Computed values

CsKTl2Se4 (I422), I422 chemical order, 33% hetero-pairs; DFT-HSE06; energy relative to the I422 order with 100% unlike pairs: -3.787 meV/atom